Simulation summary

Q: What does HSE06@PBE give for a neutral Si-on-Ge antisite (site 2 of 3) in Ge3Si5 in Pmm2 (32-atom cell)?
A: The theoretical width of the largest electronic gap close to E_F is 0.960 eV and the theoretical E_gap (HOMO-LUMO) is 0.960 eV.

Task: estimate the PBEsol result for an indium-for-palladium substitution (site 1 of 2) in NaPd3 in I4/mmm, No. 139 (1 of 24 replaced) (remark: doubtful).
Answer: mean density of states in a window of roughly ±0.4 eV centred on E_F 0.797 states/eV per atom

Q: What does PBEsol give for MoPd2Si4Ti in P4/mmm, No. 123?
A: The mean density of states in a window of roughly ±0.4 eV centred on E_F is 0.499 states/eV per atom.

Q: What does PBEsol give for a (0 0 1)-oriented rutile germania surface in P42/mnm, No. 136 (5.8 Å thick film)?
A: The average distance from each atom to its closest neighbor is 1.811 Å, the film thickness measured between the outermost atomic centers is 5.817 Å and the minimum interatomic distance is 1.811 Å.

Q: What does PBEsol give for the (010) surface of WPSb in Cmc21 (6.0 Å film)?
A: The average distance from each atom to its closest neighbor is 2.479 Å, the film thickness measured between the outermost atomic centers is 5.777 Å and the minimum interatomic distance is 2.337 Å.

Q: What does PBEsol give for Mo4TaY in F-43m, No. 216?
A: The formation energy from the elements is 0.09 eV/atom.

Task: estimate the r2SCAN result for a neutral zinc monovacancy in calcite-type zinc carbonate (calculated in a cell of 40 atoms).
Answer: mean radial displacement of the defect's first coordination shell (positive outward) 0.131 Å and maximum atomic displacement in the host lattice 0.171 Å

Task: estimate the AM05 result for a (1 1 0)-oriented NiW surface in P4/mmm, No. 123 (5.6 Å thick film).
Answer: mean density of states in a window of roughly ±0.2 eV centred on E_F 1.195 states/eV per atom

Q: What does LDA give for a (0 0 1)-oriented titanium surface in Fm-3m, No. 225 (8.2 Å thick film)?
A: The mean density of states in a window of roughly ±0.2 eV centred on E_F is 2.084 states/eV per atom.

Task: estimate the PBEsol result for a neutral arsenic monovacancy (site 2 of 2) in Al4As2PSb in R3m, No. 160 (calculated in a cell of 32 atoms).
Answer: mean radial displacement of the defect's first coordination shell (positive outward) -0.403 Å and maximum atomic displacement in the host lattice 1.181 Å

Q: What does r2SCAN give for AlInMgO4 in R3m, No. 160?
A: The theoretical width of the largest electronic gap close to E_F is 3.313 eV and the theoretical E_gap (HOMO-LUMO) is 3.313 eV.

Q: What does r2SCAN give for a two-dimensional crystal of Mo2S6W in Cm, No. 8 (2 layers thick) (remark: doubtful)?
A: The ionization energy is 5.59 eV.

Q: What does PBE give for Ag2MgPbPt2 in Imm2, No. 44?
A: The mean density of states in a window of roughly ±0.4 eV centred on E_F is 0.371 states/eV per atom.

Task: estimate the SCAN result for a neutral H interstitial in beta-Li3N in P63/mmc (24-atom cell).
Answer: highest spin magnetic moment among all atomic sites 0.086 Bohr magnetons

Task: estimate the vdW-DF result for a silicon-for-bismuth substitution (4-fold site) in Bi2CaO4 in Imma, No. 74 (1 of 8 replaced) (remark: doubtful).
Answer: M_tot per cell 0.004 Bohr magnetons and highest spin magnetic moment among all atomic sites 0.001 Bohr magnetons

Task: estimate the PBEsol result for a (100) film of CoNiSi4 (about 8 Å thick ({110} on the underlying cubic axes), with Ru for the outermost Co).
Answer: workfunction 5.00 eV

Q: What does PBEsol give for a (11-20)-oriented N2NbTa surface in P-6m2, No. 187 (7.4 Å thick film)?
A: The workfunction is 4.11 eV.

Q: What does PBE give for a (1 1 0)-oriented rock-salt strontium sulphide surface in Fm-3m, No. 225 (4.2 Å thick film)?
A: The surface energy is 0.67 J m⁻².

Q: What does MACE-MPA-0 (machine-learned potential) give for a sulfur-for-chlorine substitution in nantokite (cuprous chloride) (1 of 16 replaced)?
A: The energy of substitution is 0.16 eV.

Q: What does PBE give for a (11-20)-oriented C2SiTa surface in P3m1, No. 156 (4.8 Å thick film)?
A: The mean density of states in a window of roughly ±0.2 eV centred on E_F is 0.281 states/eV per atom.

Q: What does PBE give for the (100) surface of HfZrNbN3 in P21/m (16.7 Å film)?
A: The mean density of states in a window of roughly ±0.2 eV centred on E_F is 0.404 states/eV per atom.

Q: What does rev-vdW-DF2 give for MgO2Pb in P4mm, No. 99?
A: The theoretical bandgap is 1.77 eV.

Q: What does PBEsol give for a (1 1 0)-oriented anatase-type stannic oxide surface (7.1 Å thick film)?
A: The average distance from each atom to its closest neighbor is 2.008 Å, the film thickness measured between the outermost atomic centers is 6.015 Å and the minimum interatomic distance is 1.946 Å.

Q: What does PBEsol give for AlIn3P4 in Amm2, No. 38?
A: The cell length a is 4.083 Å, the lattice parameter b is 8.166 Å, the cell parameter along the c axis is 11.54 Å, the crystallographic density D_x is 4.274 g/cm^3, the average distance from each atom to its closest neighbor is 2.455 Å and the mean In–neighbor distance (4 nearest neighbors) is 2.531 Å.